Simulation summary

| Crystal | Case | Theory | Remark | Result |
|---|---|---|---|---|
| In$_{2}$O$_{3}$ (amorphous) | In atom (bonded to 6 O at 2.12 to 2.36 Å), pristine structure from quench run 4 | r2SCAN with semicore states | such values missed their lab check, which had only other elements; a learned potential made the glass | quadrupole coupling C_Q of ¹¹⁵In 226 MHz |
| In-Ga-Zn oxide (amorphous, 2:1:1 metal atomic ratio) | In atom (bonded to 5 O and 1 H; to 5 O without the defect; 1.82 Å from the defect) at an O vacancy holding one H (charge +1; as H on metal; the missing O was bonded to 1 In, 1 Ga and 2 Zn; nearest metals In at 1.9 Å, Zn at 2.0 Å, Zn at 2.1 Å, Ga at 2.2 Å and Ga at 3.6 Å) | HSE06 on r2SCAN geometries | such values missed their lab check, which had only other elements; a learned potential made the glass | quadrupole coupling C_Q of ¹¹⁵In -312 MHz |
| InGaZnO$_{4}$ (amorphous) | In atom (bonded to 6 O; 3.02 Å from the defect) at interstitial H (charge -1; as H on metal; nearest metals Ga at 1.6 Å, Zn at 2.0 Å, Ga at 2.8 Å, In at 3.0 Å and Ga at 3.3 Å) | LAK on r2SCAN geometries | such values missed their lab check, which had only other elements; a learned potential made the glass; usually not the lowest form at this charge; includes a lasting rearrangement of the glass | quadrupole coupling C_Q of ¹¹⁵In -208 MHz |
| In-Ga-Zn oxide (amorphous, 2:2:1 metal atomic ratio) | In atom (bonded to 5 O at 2.05 to 2.25 Å), pristine structure from quench run 1 | r2SCAN with semicore states | such values missed their lab check, which had only other elements; a learned potential made the glass | quadrupole coupling C_Q of ¹¹⁵In -240 MHz |
| amorphous In-Ga-Zn oxide (In:Ga:Zn = 10:1:1) | In atom (bonded to 7 O at 2.07 to 2.57 Å), defect-free, quenched sample 1 | HSE06 on r2SCAN geometries | such values missed their lab check, which had only other elements; a learned potential made the glass | quadrupole coupling C_Q of ¹¹⁵In -381 MHz |
| amorphous In-Ga-Zn oxide (In:Ga:Zn = 3:1:1) | In atom (bonded to 6 O; to 5 O without the defect; 2.80 Å from the defect) at interstitial H (charge -1; as a hydroxyl; nearest metals In at 2.7 Å, In at 2.8 Å, In at 2.9 Å, In at 3.0 Å and Zn at 3.1 Å) | HSE06 on r2SCAN geometries | such values missed their lab check, which had only other elements; a learned potential made the glass; metals trap two of the electrons, and in HSE06 such forms are almost never as stable as charge +1; includes a lasting rearrangement of the glass; the sign means little, as η is near 1 | quadrupole coupling C_Q of ¹¹⁵In 176 MHz |
| In-Ga-Zn oxide (amorphous, 3:1:2 metal atomic ratio) | In atom (bonded to 6 O at 2.06 to 2.57 Å), pristine structure from quench run 7 | r2SCAN meta-GGA | such values missed their lab check, which had only other elements; a learned potential made the glass | quadrupole coupling C_Q of ¹¹⁵In -346 MHz; field-gradient asymmetry η 0.39 |
| In-Ga-Zn oxide (amorphous, 2:1:2 metal atomic ratio) | In atom (bonded to 5 O; 3.86 Å from the defect) at an O vacancy (charge +2; the missing O was bonded to 2 In, 1 Ga and 1 Zn; nearest metals Zn at 1.9 Å, Ga at 2.0 Å, In at 2.4 Å, In at 2.6 Å and Ga at 3.3 Å) | LAK on r2SCAN geometries | such values missed their lab check, which had only other elements; a learned potential made the glass | quadrupole coupling C_Q of ¹¹⁵In 252 MHz |
| In-Ga-Zn oxide (amorphous, 1:1:4 metal atomic ratio) | In atom (bonded to 6 O at 2.11 to 2.40 Å), pristine structure from quench run 3 | LAK on r2SCAN geometries | such values missed their lab check, which had only other elements; a learned potential made the glass | quadrupole coupling C_Q of ¹¹⁵In 237 MHz |
| In-Ga-Zn oxide (amorphous, 5:1:6 metal atomic ratio) | In atom (bonded to 5 O; 3.46 Å from the defect) at interstitial H (charge -1; as H on metal; nearest metals In at 1.8 Å, Zn at 2.2 Å, Zn at 2.5 Å, Zn at 3.2 Å and In at 3.3 Å) | r2SCAN meta-GGA | such values missed their lab check, which had only other elements; a learned potential made the glass; usually not the lowest form at this charge | quadrupole coupling C_Q of ¹¹⁵In 176 MHz; field-gradient asymmetry η 0.10 |
| amorphous In-Ga-O with In:Ga = 1:5 | In atom (bonded to 5 O; 3.57 Å from the defect) at an O vacancy holding one H (charge +1; as H on metal; the missing O was bonded to 1 In and 3 Ga; nearest metals Ga at 2.0 Å, In at 2.3 Å, Ga at 2.4 Å, Ga at 2.9 Å and In at 3.6 Å) | r2SCAN meta-GGA | such values missed their lab check, which had only other elements; a learned potential made the glass | quadrupole coupling C_Q of ¹¹⁵In -150 MHz; field-gradient asymmetry η 0.55 |
| amorphous In-Ga-Zn oxide (In:Ga:Zn = 4:2:3) | In atom (bonded to 6 O; 3.08 Å from the defect) at interstitial H (charge +1; as a hydroxyl; nearest metals Zn at 2.4 Å, In at 2.5 Å, Zn at 2.6 Å, In at 2.7 Å and Ga at 3.0 Å) | r2SCAN meta-GGA | such values missed their lab check, which had only other elements; a learned potential made the glass | quadrupole coupling C_Q of ¹¹⁵In -223 MHz; field-gradient asymmetry η 0.70 |
| amorphous In-Zn-O with In:Zn = 2:1 | In atom (bonded to 5 O; to 6 O without the defect; 2.24 Å from the defect) at an O vacancy holding one H (charge -1; as H on metal; the missing O was bonded to 3 In and 1 Zn; nearest metals Zn at 1.8 Å, In at 1.8 Å, In at 2.2 Å, Zn at 2.9 Å and In at 3.2 Å) | r2SCAN meta-GGA | such values missed their lab check, which had only other elements; a learned potential made the glass; it may ionize in a larger cell; metals trap two of the electrons, and in HSE06 such forms are almost never as stable as charge +1 | quadrupole coupling C_Q of ¹¹⁵In 261 MHz; field-gradient asymmetry η 0.63 |
| In-Ga-Zn oxide (amorphous, 5:1:3 metal atomic ratio) | In atom (bonded to 6 O at 2.03 to 2.50 Å), pristine structure from quench run 2 | r2SCAN with semicore states | such values missed their lab check, which had only other elements; a learned potential made the glass | quadrupole coupling C_Q of ¹¹⁵In -357 MHz |
| amorphous In-Ga-Zn oxide (In:Ga:Zn = 2:1:3) | In atom (bonded to 5 O at 2.05 to 2.35 Å) (the lower in coupling of 2 such), defect-free, quenched sample 2 | r2SCAN meta-GGA | such values missed their lab check, which had only other elements; a learned potential made the glass; the sign means little, as η is near 1 | quadrupole coupling C_Q of ¹¹⁵In -301 MHz; field-gradient asymmetry η 0.91 |
| In-Ga-Zn oxide (amorphous, 1:1:2 metal atomic ratio) | In atom (with a share of the trapped electrons; neighbours O at 2.16, 2.19, 2.30, 2.56 and 2.57 Å; nearest metal Zn at 2.77 Å; 2.01 Å from the defect) at an O vacancy (charge 0; the missing O was bonded to 2 In and 2 Zn; nearest metals Zn at 1.7 Å, In at 2.0 Å, In at 2.1 Å, Zn at 2.4 Å and In at 3.2 Å) | LAK on r2SCAN geometries | such values missed their lab check, which had only other elements; a learned potential made the glass | quadrupole coupling C_Q of ¹¹⁵In -306 MHz; field-gradient asymmetry η 0.55 |
| amorphous In-Ga-O with In:Ga = 3:1 | In atom (bonded to 5 O; to 6 O without the defect; 2.28 Å from the defect) at an O vacancy (charge +2; the missing O was bonded to 3 In; nearest metals In at 2.3 Å, In at 2.5 Å, In at 2.6 Å, In at 2.6 Å and Ga at 3.5 Å) | LAK on r2SCAN geometries | such values missed their lab check, which had only other elements; a learned potential made the glass | quadrupole coupling C_Q of ¹¹⁵In -191 MHz |
| In-Ga-Zn oxide (amorphous, 4:1:1 metal atomic ratio) | In atom (bonded to 6 O; 2.53 Å from the defect) at interstitial H (charge +1; as a hydroxyl; nearest metals Ga at 2.5 Å, In at 2.5 Å, In at 2.5 Å, Zn at 2.7 Å and In at 3.3 Å) | HSE06 on r2SCAN geometries | such values missed their lab check, which had only other elements; a learned potential made the glass | quadrupole coupling C_Q of ¹¹⁵In 222 MHz |
| amorphous In-Zn-O with In:Zn = 5:1 | In atom (bonded to 5 O at 2.08 to 2.28 Å) (the lower in coupling of 2 such), pristine structure from quench run 1 | LAK on r2SCAN geometries | such values missed their lab check, which had only other elements; a learned potential made the glass | quadrupole coupling C_Q of ¹¹⁵In -265 MHz |
| amorphous In-Zn-O with In:Zn = 1:3 | In atom (bonded to 6 O; 3.39 Å from the defect) at an O vacancy holding two H (charge 0; as two H on metals; the missing O was bonded to 1 In and 3 Zn; nearest metals Zn at 2.1 Å, Zn at 2.1 Å, Zn at 2.3 Å, In at 2.3 Å and Zn at 3.2 Å) | HSE06 on r2SCAN geometries | such values missed their lab check, which had only other elements; a learned potential made the glass | quadrupole coupling C_Q of ¹¹⁵In 120 MHz |
| In-Ga-Zn oxide (amorphous, 1:3:2 metal atomic ratio) | In atom (bonded to 5 O; 2.27 Å from the defect) at an O vacancy (charge +2; the missing O was bonded to 1 In and 2 Ga; nearest metals Ga at 2.3 Å, In at 2.3 Å, Ga at 2.8 Å, Ga at 3.2 Å and Ga at 3.2 Å) | r2SCAN meta-GGA | such values missed their lab check, which had only other elements; a learned potential made the glass | quadrupole coupling C_Q of ¹¹⁵In -161 MHz; field-gradient asymmetry η 0.27 |
| amorphous In-Ga-Zn oxide (In:Ga:Zn = 1:4:1) | In atom (bonded to 6 O at 2.09 to 2.29 Å), defect-free, quenched sample 2 | r2SCAN with semicore states | such values missed their lab check, which had only other elements; a learned potential made the glass | quadrupole coupling C_Q of ¹¹⁵In -192 MHz |
| amorphous In-Zn oxide (In:Zn = 1:2) | In atom (bonded to 6 O; 3.87 Å from the defect) at an O vacancy holding one H (charge +1; as H on metal; the missing O was bonded to 1 In and 3 Zn; nearest metals Zn at 1.6 Å, Zn at 2.3 Å, In at 2.3 Å, Zn at 2.9 Å and Zn at 3.6 Å) | HSE06 on r2SCAN geometries | such values missed their lab check, which had only other elements; a learned potential made the glass; includes a lasting rearrangement of the glass | quadrupole coupling C_Q of ¹¹⁵In -163 MHz |
| amorphous In-Ga oxide (In:Ga = 2:1) | In atom (bonded to 6 O; to 7 O without the defect; 2.65 Å from the defect) at interstitial H (charge -1; as a hydroxyl; nearest metals Ga at 2.4 Å, In at 2.6 Å, In at 2.6 Å, Ga at 2.8 Å and In at 2.9 Å) | HSE06 on r2SCAN geometries | such values missed their lab check, which had only other elements; a learned potential made the glass; metals trap two of the electrons, and in HSE06 such forms are almost never as stable as charge +1 | quadrupole coupling C_Q of ¹¹⁵In 230 MHz |